Calculated properties

| Crystal | System | Method | Average Mn–OH bond length [angstrom] | Average manganese–water bond length [angstrom] | Average number of solute–outer water hydrogen bonds with the solute as donor | ⟨n_HB⟩ accepted from outer-shell waters |
|---|---|---|---|---|---|---|
| aqueous [Mn(OH)₄(H₂O)₂]⁻ ion | octahedral, quintet | B3LYP-D4/C-PCM with 12 explicit outer waters | 1.921 | 2.450 | 6.5 | 9.5 |